## MgHgSe2 (P1, triclinic), Au_Hg (site 2 of 2), 25% Au
OFR2 results
net magnetic moment of the simulation cell (spin only): 1 μB
largest on-site spin moment: 0.256 μB

## MgCu2SiS4 (Pmn21), Br substituting for S (site 2 of 3), 1 in 16
r²SCAN results
net magnetic moment of the simulation cell (spin only): 1 μB
largest on-site spin moment: 0.278 μB

## rhombohedral BaTiO3 (R3m), Si substituting for O, 1 in 21
GAM results
net magnetic moment of the simulation cell (spin only): 1.999 μB
largest on-site spin moment: 0.484 μB

## Ga2Al6As5Sb3 (Cm), neutral As vacancy (site 3 of 5), 32-atom cell
HSEsol results
remark: doubtful
net magnetic moment of the simulation cell (spin only): 0.000 μB
largest on-site spin moment: 0.000 μB

## GaAl5As3Sb3 (P3m1, trigonal), S_As (next to 1 Al and 3 Ga), 1 in 12
PBEsol results
remark: doubtful
net magnetic moment of the simulation cell (spin only): 0.333 μB
largest on-site spin moment: 0.037 μB

## CuInW2O8 (P2), N substituting for O (site 3 of 4), 1 in 16
PBEsol results
net magnetic moment of the simulation cell (spin only): 1 μB
largest on-site spin moment: 0.403 μB

## KH3Cu2P2O8F2 (C2/m), neutral H vacancy (1-fold site), 36-atom cell
r²SCAN results
remark: doubtful: the moment doesn't fit the electron count, so bands are partly filled on this k-mesh
net magnetic moment of the simulation cell (spin only): 3.5 μB
largest on-site spin moment: 0.784 μB

## ZrMo2O8 (C2/c), Ta substituting for Zr, 1 in 4
EV93 results
net magnetic moment of the simulation cell (spin only): 0.998 μB
largest on-site spin moment: 0.317 μB

## Bi2Si3O9 (P63/m, hexagonal), Cr_Bi, 1 in 4
vdW-DF-cx results
net magnetic moment of the simulation cell (spin only): 3 μB
largest on-site spin moment: 2.817 μB

## Sn3Br2I4 (P-3m1, trigonal), neutral Li_i, 36-atom cell
PBEsol results
remark: doubtful: the moment doesn't fit the electron count, so bands are partly filled on this k-mesh
net magnetic moment of the simulation cell (spin only): 0.521 μB
largest on-site spin moment: 0.142 μB

## KCuTe (P63/mmc, hexagonal), Pb_Cu, 1 in 8
rev-vdW-DF2 results
remark: doubtful: the moment doesn't fit the electron count, so bands are partly filled on this k-mesh
net magnetic moment of the simulation cell (spin only): 0.659 μB
largest on-site spin moment: 0.238 μB

## In5GaP5Sb (Pmm2, orthorhombic), Si_P (site 3 of 5), 1 in 20
r²SCAN results
remark: doubtful
net magnetic moment of the simulation cell (spin only): 0.343 μB
largest on-site spin moment: 0.064 μB

## YAgZrS4 (Imma, orthorhombic), Bi_S (next to 1 Ag, 2 Y and 1 Zr), 1 in 16
MS-B86bl results
remark: doubtful
net magnetic moment of the simulation cell (spin only): 0.330 μB
largest on-site spin moment: 0.102 μB

## ZnAl4O7 (C2/c), neutral Al vacancy (site 2 of 2), 48-atom cell
r²SCAN results
net magnetic moment of the simulation cell (spin only): 3 μB
largest on-site spin moment: 0.711 μB

## Ba2FeGe2O7 (P-421m, tetragonal), neutral V_Fe, 48-atom cell
r²SCAN results
net magnetic moment of the simulation cell (spin only): 14 μB
largest on-site spin moment: 3.814 μB

## Ba3Sb2P (P-62m, hexagonal), neutral V_P, 36-atom cell
HSE06 results
remark: doubtful
net magnetic moment of the simulation cell (spin only): 1 μB